Relaxed structures from a DFT study of interstitial H at the threading mixed (a+c) dislocation in AlN (P63mc)

They can include metastable forms and reference structures, such as a clean host or a free molecule. Learned potentials proposed many of the starting structures, and made any amorphous part.

The defect in the dipole's cell (Al336HN336, charge +3, net moment 2 μB), relaxed in r2SCAN:
673
Lattice="18.421 -18.8895 1.8583 18.7425 18.8895 -2.6399 0 0 9.9566" pbc="T T T"
N 13.561 11.781 -1.669
N 16.719 11.742 -1.454
N 22.904 11.657 -1.531
Al 27.499 7.225 -1.386
N 19.84 11.698 -1.415
N 21.568 14.375 -1.268
N 15.336 14.508 -1.329
Al 25.946 9.846 -1.245
N 18.483 14.42 -1.232
Al 24.437 7.21 -1.067
Al 13.511 9.918 -1.122
Al 26.069 4.586 -1.027
Al 15.116 7.192 -0.993
Al 22.88 9.871 -0.986
Al 24.469 12.514 -0.993
N 20.385 17.098 -0.971
N 17.298 17.159 -0.958
Al 18.263 7.21 -0.881
Al 21.369 7.202 -0.905
Al 16.666 9.912 -0.927
Al 19.794 9.892 -0.882
Al 15.164 12.647 -0.899
Al 31.381 1.255 -0.75
Al 27.875 2.022 -0.772
Al 16.833 4.511 -0.802
Al 19.955 4.518 -0.772
Al 23.034 4.523 -0.841
Al 18.316 12.597 -0.778
Al 21.416 12.567 -0.808
Al 34.493 0.981 -0.654
Al 24.828 1.854 -0.68
Al 18.671 1.819 -0.588
Al 21.754 1.822 -0.612
Al 16.986 15.336 -0.575
Al 20.085 15.283 -0.564
Al 26.644 -0.807 -0.417
N 31.877 4.641 -0.299
Al 18.906 18.011 -0.269
Al 9.433 0.453 -0.092
Al 33.44 3.705 -0.109
Al 6.543 0.781 0.046
N 7.098 4.42 -0.022
Al 28.657 -3.477 0.098
Al 3.491 0.869 0.059
Al 27.187 -6.252 0.174
N 30.496 -4.305 0.158
Al 13.182 -3.687 0.22
N 8.84 7.107 0.302
Al 5.43 3.544 0.382
N 29.082 4.546 0.419
N 10.383 4.274 0.476
N 27.469 7.221 0.492
N 10.411 9.925 0.471
Al 8.624 3.452 0.598
N 25.917 9.879 0.638
Al 11.778 -6.386 0.721
Al 30.368 -6.203 0.651
N 8.733 -4.684 0.691
Al 30.669 3.603 0.708
Al 7.195 6.216 0.696
N 11.968 7.122 0.659
N 7.187 -7.282 0.826
N 24.428 7.211 0.82
N 13.528 9.944 0.791
N 32.63 -1.571 0.921
N 26.072 4.555 0.851
Al 29.05 6.364 0.909
N 15.128 7.19 0.919
N 22.861 9.888 0.905
N 24.428 12.556 0.892
Al 10.266 -9.032 0.995
Al 10.296 -3.901 1.035
N 13.672 4.409 0.957
Al 10.364 6.131 1.044
N 18.271 7.209 1.022
N 21.37 7.202 0.99
N 16.669 9.925 0.979
N 19.785 9.905 1.017
N 15.16 12.671 1.006
N 27.909 1.937 1.114
N 16.851 4.494 1.105
N 19.973 4.507 1.127
N 23.048 4.511 1.051
Al 27.488 8.992 1.058
N 18.294 12.62 1.123
N 21.384 12.596 1.088
N 5.838 -4.579 1.202
Al 32.27 -3.413 1.151
N 31.305 1.593 1.15
N 24.854 1.829 1.217
Al 11.938 8.971 1.212
Al 8.759 -6.435 1.254
N 29.559 -0.55 1.31
N 34.462 1.038 1.258
N 12.482 1.607 1.303
N 15.595 1.762 1.301
N 18.692 1.801 1.313
N 21.779 1.806 1.288
Al 25.992 6.345 1.327
N 20.029 15.318 1.335
N 16.922 15.357 1.324
Al 27.626 3.727 1.416
Al 13.557 6.255 1.419
Al 24.419 8.987 1.387
Al 13.533 11.766 1.405
N 7.784 -1.992 1.512
N 20.51 -0.905 1.516
N 23.592 -0.895 1.497
N 26.652 -0.834 1.473
Al 12.151 3.442 1.524
Al 15.087 9.013 1.474
N 4.719 -1.84 1.611
N 11.3 -1.337 1.617
N 14.336 -0.999 1.61
N 17.424 -0.919 1.552
Al 34.27 -0.795 1.621
Al 24.611 3.639 1.642
Al 16.718 6.31 1.599
Al 19.842 6.311 1.637
Al 22.932 6.31 1.55
Al 18.23 9.009 1.592
Al 21.34 8.989 1.564
Al 22.922 11.65 1.559
Al 16.707 11.72 1.617
N 18.849 18.048 1.627
N 22.323 -14.385 1.704
N 19.208 -14.34 1.718
N 19.235 -3.613 1.738
N 22.33 -3.615 1.713
Al 31.303 -0.538 1.743
Al 15.319 3.582 1.709
Al 21.545 3.615 1.748
Al 19.84 11.683 1.665
Al 15.287 14.451 1.724
Al 7.406 -3.777 1.78
N 16.17 -3.634 1.849
N 25.452 -3.59 1.76
N 9.403 0.485 1.767
Al 18.448 3.614 1.769
N 33.375 3.802 1.775
Al 18.461 14.388 1.839
Al 21.555 14.353 1.814
Al 18.84 -17.979 1.942
N 16.16 -14.272 1.871
N 20.932 -11.685 1.863
N 24.081 -11.732 1.924
N 19.43 -8.992 1.947
N 22.549 -9.018 1.924
N 17.841 -6.31 1.949
N 20.937 -6.316 1.861
N 24.063 -6.321 1.899
N 6.554 0.816 1.935
Al 23.351 0.922 1.924
Al 26.431 0.995 1.864
Al 29.484 1.287 1.875
N 17.836 -11.646 1.963
Al 4.4 -3.649 1.996
N 28.627 -3.468 1.992
Al 14.12 0.832 1.987
N 3.506 0.895 1.957
Al 17.189 0.898 1.977
Al 20.269 0.908 1.962
Al 33.03 2.025 2.02
N 16.342 -8.985 2.123
N 25.696 -9.025 2.051
N 27.217 -6.27 2.078
N 13.155 -3.761 2.085
Al 17.285 17.118 2.115
Al 20.36 17.07 2.105
Al 20.734 -15.294 2.206
N 14.764 -11.619 2.242
N 14.779 -6.346 2.178
Al 19.004 -1.802 2.192
Al 22.082 -1.798 2.163
Al 25.166 -1.763 2.163
Al 28.252 -1.627 2.151
Al 11.165 0.526 2.151
Al 17.672 -15.258 2.284
Al 15.937 -1.825 2.266
Al 9.459 -1.47 2.313
Al 6.329 -1.015 2.275
Al 3.237 -0.924 2.337
N 5.453 3.574 2.289
Al 19.377 -12.579 2.441
Al 22.474 -12.613 2.416
Al 17.737 -4.508 2.438
Al 20.801 -4.507 2.359
Al 23.907 -4.499 2.374
Al 12.897 -1.973 2.371
Al 20.983 -9.901 2.501
Al 24.102 -9.927 2.548
N 13.268 -8.979 2.452
Al 19.404 -7.2 2.512
Al 22.5 -7.212 2.481
N 30.413 -6.157 2.536
Al 27.058 -4.427 2.489
N 8.635 3.442 2.484
N 30.37 3.869 2.482
Al 16.324 -12.533 2.632
Al 17.904 -9.878 2.609
Al 25.637 -7.198 2.589
N 11.723 -6.337 2.598
Al 14.724 -4.556 2.638
Al 8.176 1.605 2.63
Al 5.103 1.747 2.65
N 7.227 6.232 2.605
N 11.732 -11.613 2.679
Al 16.348 -7.206 2.683
Al 2.024 1.804 2.655
Al 27.244 -9.944 2.753
N 10.179 -3.642 2.796
Al 31.998 4.699 2.792
N 28.96 6.38 2.788
Al 14.844 -9.86 2.875
N 10.215 -9 2.874
Al 28.783 -7.129 2.894
N 27.432 8.99 2.941
Al 13.297 -12.505 3.03
Al 13.305 -7.213 3.013
N 32.18 -3.434 3.02
Al 7.097 4.385 3.041
N 10.419 6.129 2.966
N 8.713 -6.342 3.134
Al 11.733 -4.552 3.122
Al 30.453 -4.322 3.1
N 11.971 8.969 3.128
N 25.937 6.319 3.214
Al 11.797 -9.863 3.276
N 27.52 3.684 3.277
N 13.582 6.243 3.33
N 24.387 8.982 3.275
N 13.536 11.808 3.32
N 12.139 3.442 3.42
N 22.895 6.29 3.444
Al 8.807 7.094 3.363
N 15.096 9.022 3.383
N 22.912 11.664 3.449
Al 10.281 -7.255 3.475
N 34.215 -0.771 3.507
N 24.548 3.602 3.534
Al 29.03 4.68 3.511
N 16.711 6.301 3.504
N 19.818 6.298 3.537
N 18.225 9.014 3.495
N 21.322 8.988 3.46
Al 10.376 9.918 3.535
N 16.71 11.747 3.527
N 31.289 -0.516 3.596
N 15.295 3.561 3.616
N 21.5 3.585 3.646
Al 10.421 4.302 3.559
Al 27.483 7.256 3.594
N 19.841 11.7 3.564
N 15.304 14.508 3.642
N 7.337 -3.697 3.666
N 18.414 3.59 3.673
Al 11.948 7.127 3.718
Al 25.951 9.877 3.724
N 18.48 14.418 3.741
N 21.572 14.377 3.708
N 18.841 -17.949 3.844
Al 8.926 -4.609 3.818
N 23.313 0.886 3.825
N 26.416 0.973 3.764
N 29.539 1.365 3.765
Al 13.499 9.936 3.838
Al 7.241 -7.256 3.916
N 4.345 -3.605 3.888
N 14.09 0.8 3.883
N 17.151 0.865 3.876
N 20.228 0.876 3.862
N 33.007 2.043 3.891
Al 24.436 7.221 3.909
Al 32.624 -1.657 3.981
N 28.214 -1.629 4.031
N 11.148 0.554 4.03
Al 13.654 4.452 4.017
Al 26.051 4.59 3.952
Al 15.113 7.199 3.982
Al 16.661 9.916 4.048
Al 22.883 9.877 3.991
Al 24.479 12.528 3.985
N 20.381 17.097 4.006
N 17.294 17.155 4.016
N 20.746 -15.271 4.109
N 18.958 -1.834 4.092
N 22.042 -1.83 4.064
N 25.134 -1.792 4.064
Al 23.026 4.529 4.137
Al 18.262 7.213 4.096
Al 21.368 7.205 4.072
Al 19.794 9.894 4.095
Al 15.147 12.654 4.067
N 17.66 -15.228 4.18
N 15.888 -1.862 4.165
N 9.393 -1.358 4.207
N 6.272 -0.968 4.177
N 3.179 -0.881 4.237
Al 27.872 2.052 4.208
Al 16.832 4.514 4.175
Al 19.953 4.521 4.206
Al 18.314 12.598 4.197
Al 21.418 12.569 4.168
N 19.373 -12.563 4.337
N 22.488 -12.593 4.319
Al 5.848 -4.608 4.292
N 17.69 -4.535 4.332
N 20.766 -4.53 4.259
N 23.881 -4.519 4.279
N 12.87 -2.021 4.251
Al 34.486 0.979 4.323
Al 31.405 1.24 4.316
Al 24.82 1.865 4.296
N 20.978 -9.895 4.401
N 19.377 -7.209 4.407
N 22.491 -7.219 4.384
N 27.026 -4.45 4.381
Al 29.551 -0.469 4.431
Al 12.501 1.682 4.369
Al 15.583 1.792 4.372
Al 18.669 1.821 4.388
Al 21.751 1.825 4.366
Al 16.985 15.336 4.385
Al 20.085 15.283 4.41
N 16.303 -12.51 4.519
N 17.881 -9.873 4.501
N 24.117 -9.921 4.456
N 25.65 -7.204 4.503
N 14.66 -4.592 4.522
N 8.127 1.666 4.524
N 5.061 1.791 4.55
Al 17.365 -17.034 4.568
N 16.302 -7.216 4.572
Al 7.723 -2.038 4.599
Al 11.26 -1.223 4.636
Al 17.407 -0.892 4.631
Al 20.482 -0.886 4.593
Al 23.553 -0.871 4.575
Al 26.604 -0.77 4.551
N 1.975 1.842 4.553
N 27.278 -9.947 4.67
Al 4.685 -1.87 4.687
Al 14.324 -0.949 4.688
N 31.864 4.656 4.651
Al 18.904 18.011 4.706
Al 19.246 -14.37 4.8
Al 22.344 -14.412 4.778
N 14.805 -9.85 4.76
N 28.821 -7.122 4.81
Al 19.218 -3.595 4.817
Al 22.294 -3.597 4.788
Al 25.394 -3.559 4.83
N 13.256 -12.454 4.909
Al 20.948 -11.697 4.941
N 13.235 -7.227 4.896
Al 20.925 -6.304 4.939
Al 16.173 -3.608 4.933
Al 28.503 -3.395 4.868
Al 9.433 0.473 4.855
Al 33.418 3.699 4.868
Al 16.222 -14.301 4.971
Al 17.877 -11.656 5.049
Al 24.074 -11.743 4.993
Al 19.443 -8.989 5.029
Al 22.541 -9.016 4.998
Al 17.849 -6.295 5.032
Al 24.033 -6.304 4.97
N 11.618 -4.598 4.987
N 30.268 -4.257 4.974
Al 6.541 0.781 5.022
Al 3.487 0.868 5.037
N 7.095 4.425 4.956
Al 25.671 -9.024 5.118
Al 27.166 -6.232 5.146
N 11.74 -9.865 5.156
Al 16.378 -8.974 5.212
Al 13.201 -3.686 5.197
Al 14.84 -11.608 5.334
N 10.21 -7.263 5.35
Al 14.804 -6.325 5.272
N 8.842 7.111 5.282
Al 5.428 3.545 5.358
N 28.988 4.654 5.351
Al 13.316 -8.976 5.543
Al 30.341 -6.098 5.538
N 10.381 4.27 5.454
N 27.447 7.247 5.476
N 10.417 9.943 5.453
Al 8.616 3.453 5.569
N 11.966 7.12 5.637
N 25.903 9.877 5.612
Al 11.766 -6.347 5.689
N 8.84 -4.552 5.728
Al 30.562 3.892 5.728
Al 7.195 6.219 5.674
Al 11.788 -11.6 5.781
N 7.208 -7.241 5.795
N 26.057 4.562 5.835
N 24.417 7.213 5.796
N 13.534 9.922 5.758
N 32.612 -1.582 5.893
N 13.668 4.401 5.936
Al 29.025 6.416 5.904
N 15.128 7.182 5.895
N 22.856 9.889 5.883
N 24.423 12.559 5.874
Al 10.26 -9.006 5.971
Al 10.41 -3.559 5.994
N 23.039 4.514 6.03
Al 10.363 6.129 6.021
N 18.269 7.206 6
N 21.366 7.202 5.968
Al 27.474 9.004 6.041
N 16.668 9.921 5.957
N 19.784 9.904 5.995
N 15.169 12.677 5.99
Al 32.273 -3.392 6.126
N 27.926 1.978 6.093
N 16.849 4.489 6.083
N 19.969 4.506 6.106
N 18.298 12.621 6.101
N 21.382 12.597 6.065
Al 8.782 -6.368 6.214
N 5.853 -4.567 6.172
N 34.491 1.031 6.226
N 31.423 1.372 6.202
N 24.848 1.841 6.193
Al 11.937 8.966 6.188
N 29.535 -0.515 6.299
N 12.486 1.589 6.284
N 15.59 1.753 6.278
N 18.689 1.799 6.291
N 21.775 1.806 6.266
Al 25.98 6.353 6.306
N 20.042 15.321 6.31
N 16.976 15.366 6.291
N 26.599 -0.785 6.442
Al 27.625 3.769 6.403
Al 13.555 6.25 6.397
Al 24.41 8.984 6.365
Al 13.576 11.701 6.374
N 17.315 -17 6.462
N 7.762 -1.941 6.486
N 11.165 -1.568 6.521
N 17.409 -0.921 6.532
N 20.5 -0.905 6.495
N 23.573 -0.891 6.474
Al 12.146 3.439 6.501
Al 22.926 6.31 6.53
Al 15.093 8.997 6.453
Al 21.337 8.988 6.542
Al 22.916 11.649 6.537
N 4.714 -1.837 6.589
N 14.291 -1.012 6.597
Al 34.265 -0.796 6.584
Al 24.602 3.645 6.623
Al 16.718 6.305 6.578
Al 19.84 6.31 6.615
Al 18.231 9.005 6.571
Al 16.72 11.71 6.596
Al 19.842 11.681 6.643
N 18.862 18.052 6.604
N 22.321 -14.385 6.681
N 19.203 -14.341 6.696
Al 7.402 -3.725 6.749
N 19.226 -3.613 6.717
N 22.314 -3.613 6.692
N 25.408 -3.579 6.741
N 28.301 -3.324 6.725
Al 31.296 -0.507 6.72
N 9.423 0.524 6.731
Al 15.317 3.576 6.688
Al 18.447 3.611 6.748
Al 21.541 3.615 6.727
N 33.39 3.779 6.737
Al 15.412 14.447 6.724
N 20.932 -11.686 6.841
N 20.935 -6.316 6.84
N 16.158 -3.638 6.827
Al 26.436 1.032 6.84
Al 18.491 14.387 6.82
Al 21.557 14.352 6.794
Al 18.834 -17.981 6.92
N 16.149 -14.276 6.852
N 24.081 -11.73 6.902
N 17.836 -11.648 6.94
N 19.431 -8.993 6.926
N 22.55 -9.018 6.902
N 17.84 -6.31 6.927
N 24.06 -6.317 6.878
N 6.559 0.824 6.917
N 3.509 0.895 6.936
Al 20.267 0.908 6.941
Al 23.349 0.926 6.903
Al 29.565 1.41 6.875
N 25.699 -9.02 7.029
Al 4.405 -3.647 6.973
H 29.238 -3.623 6.983
Al 14.122 0.826 6.977
Al 17.187 0.896 6.957
Al 33.049 2 6.995
N 16.345 -8.987 7.102
N 27.215 -6.239 7.063
N 13.136 -3.791 7.078
Al 22.072 -1.797 7.143
Al 25.145 -1.748 7.142
Al 28.189 -1.514 7.109
Al 11.17 0.55 7.128
Al 17.307 17.124 7.095
Al 20.37 17.071 7.084
Al 20.731 -15.295 7.184
N 14.771 -11.621 7.219
N 14.78 -6.353 7.157
Al 15.922 -1.831 7.246
Al 18.996 -1.802 7.172
Al 17.666 -15.26 7.265
Al 20.793 -4.507 7.339
Al 9.352 -1.309 7.273
Al 6.302 -1.001 7.267
Al 3.231 -0.923 7.315
N 5.454 3.578 7.266
Al 19.377 -12.58 7.42
Al 22.474 -12.612 7.395
N 13.277 -8.996 7.427
Al 17.731 -4.509 7.418
Al 23.885 -4.496 7.355
Al 12.86 -2.008 7.356
Al 20.984 -9.901 7.48
Al 24.104 -9.925 7.526
Al 19.403 -7.201 7.49
Al 22.499 -7.212 7.459
N 30.462 -6.113 7.5
Al 26.979 -4.413 7.489
N 8.632 3.45 7.459
N 30.44 3.665 7.493
Al 16.327 -12.538 7.612
Al 17.906 -9.881 7.588
Al 25.638 -7.195 7.564
N 11.726 -6.408 7.568
Al 14.723 -4.567 7.625
Al 8.173 1.626 7.616
Al 2.026 1.804 7.632
Al 5.103 1.754 7.628
N 7.226 6.236 7.583
N 11.732 -11.607 7.659
Al 27.248 -9.937 7.73
Al 16.351 -7.21 7.662
N 10.107 -3.844 7.77
Al 31.983 4.593 7.796
N 28.978 6.336 7.785
Al 14.851 -9.866 7.855
N 10.21 -9.013 7.852
Al 28.799 -7.102 7.86
N 10.42 6.129 7.944
N 27.435 8.969 7.925
Al 13.304 -12.488 8.017
Al 13.317 -7.24 7.989
N 32.316 -3.42 8.021
Al 7.095 4.39 8.02
N 8.691 -6.387 8.093
Al 11.742 -4.666 8.081
N 11.978 8.965 8.105
N 25.938 6.313 8.191
Al 11.799 -9.861 8.254
N 27.562 3.691 8.286
N 13.582 6.238 8.308
Al 8.808 7.094 8.341
N 24.38 8.968 8.255
Al 30.967 -4.576 8.403
N 12.134 3.434 8.396
N 22.895 6.284 8.424
N 15.102 9.013 8.363
N 21.32 8.984 8.438
Al 10.267 -7.276 8.453
N 34.24 -0.767 8.478
N 24.562 3.596 8.515
Al 10.422 4.305 8.539
Al 29.154 4.6 8.47
N 16.713 6.297 8.483
N 19.819 6.295 8.515
N 18.227 9.011 8.473
Al 10.381 9.908 8.511
N 7.287 -3.675 8.608
N 31.302 -0.545 8.593
N 15.295 3.557 8.594
N 21.504 3.582 8.626
N 26.42 0.954 8.744
N 18.416 3.587 8.652
Al 11.95 7.124 8.698
N 18.848 -17.95 8.82
Al 8.785 -4.691 8.809
N 20.23 0.874 8.841
N 23.317 0.883 8.804
N 29.51 1.298 8.755
Al 7.22 -7.275 8.9
N 4.336 -3.601 8.866
N 14.092 0.795 8.868
N 17.152 0.863 8.856
N 33.026 2.036 8.875
N 22.051 -1.831 9.045
N 25.153 -1.797 9.046
N 28.263 -1.709 9.013
Al 32.668 -1.631 8.976
N 11.157 0.522 8.984
Al 13.653 4.447 8.996
N 20.748 -15.27 9.086
N 15.888 -1.867 9.139
N 18.962 -1.836 9.07
N 17.668 -15.231 9.159
N 20.775 -4.529 9.239
N 12.855 -2.031 9.227
N 9.414 -1.401 9.166
N 6.281 -0.967 9.166
N 3.186 -0.878 9.215
N 19.374 -12.562 9.316
N 22.488 -12.591 9.297
Al 5.831 -4.603 9.275
N 17.689 -4.537 9.31
N 23.911 -4.517 9.263
N 20.979 -9.893 9.379
N 24.119 -9.918 9.433
N 19.378 -7.209 9.386
N 22.497 -7.216 9.362
N 27.132 -4.438 9.405
Al 29.573 -0.51 9.385
Al 12.497 1.671 9.356
Al 15.584 1.791 9.355
Al 17.372 -17.038 9.545
N 16.305 -12.517 9.497
N 17.881 -9.875 9.479
N 25.662 -7.2 9.477
N 14.652 -4.595 9.505
N 8.139 1.653 9.499
N 1.979 1.844 9.532
N 5.065 1.793 9.527
N 27.281 -9.946 9.647
N 16.301 -7.223 9.551
Al 7.725 -2.062 9.587
Al 17.408 -0.896 9.608
Al 20.487 -0.888 9.572
Al 23.567 -0.875 9.555
N 14.803 -9.872 9.741
Al 4.688 -1.87 9.67
Al 11.277 -1.226 9.696
Al 14.326 -0.956 9.665
Al 19.249 -14.37 9.778
Al 22.344 -14.41 9.756
N 28.851 -7.123 9.775
Al 19.221 -3.596 9.796
Al 22.309 -3.597 9.767
Al 25.434 -3.557 9.821
Al 16.22 -14.31 9.941
N 13.255 -12.523 9.894
Al 20.948 -11.696 9.92
N 13.243 -7.246 9.874
Al 20.927 -6.304 9.918
N 11.621 -4.638 9.942
Al 16.17 -3.61 9.914
Al 17.876 -11.659 10.028
Al 24.074 -11.74 9.971
Al 19.442 -8.989 10.008
Al 22.543 -9.014 9.977
Al 17.848 -6.298 10.011
Al 24.041 -6.305 9.95
N 11.748 -9.891 10.135
Al 25.674 -9.023 10.098
Al 16.375 -8.983 10.191
Al 14.831 -11.637 10.315
N 10.213 -7.289 10.332
Al 14.805 -6.329 10.253
Al 13.32 -8.993 10.526
Al 11.802 -11.63 10.76
N 17.322 -17 11.445
